Compound & System & Method & Remark & Infrared intensity (per cell, field normal to the surface) [km/mol] \\
\hline
amorphous InGaZnO$_{4}$ with 6.9 OH/nm² & band of the antisymmetric deformation of CH3 bonded to Si (4 modes per cell) at the reacting site after the step O-H* + O-SiMe2(NMe2)* → (O)2SiMe2* + HNMe2 (earlier: SiMe2(NMe2)2 binds at O-H and loses NMe2 as HNMe2), cell covering 1.2 square nanometres & PBEsol & not checked against measurements; one small patch, and a learned potential made the glass; the product may have lower forms & 2.5 \\